| Compound | Space group | Case | Method | Remark | Result |
|---|---|---|---|---|---|
| PuSrO<sub>4</sub> | R-3m, #166 | - | PBEsol+U | - | largest spin moment on one atom 2.635 μB |
| Mn<sub>3</sub>ZnO<sub>7</sub> | R-3, #148 | Cd<sub>Zn</sub>, 1/4 substitution | r²SCAN+rVV10 | not the ground state | net spin moment of the cell 36 μB; largest spin moment on one atom 2.647 μB |